Computed values

When CaGaO(BO3) in Ccc2 is calculated with r2SCAN, the crystallographic density D_x is 3.26 g/cm³, the E_compound − E_competing phases is 10 meV atom⁻¹ and the cohesive energy per atom is 5.92 eV atom⁻¹.
When the CaGe2(01-12) surface in P-3m1 is calculated with r2SCAN, the surface formation energy is 0.81 J/m2.
We ran r2SCAN on the DySc2Ta3N6(21-30) surface in P6_3/mcm and found that its surface formation energy is 2.47 J/m2.
When MgBe2As2 in P-3m1 is calculated with HSEsol, the volume per atom is 15.6 Å3/atom.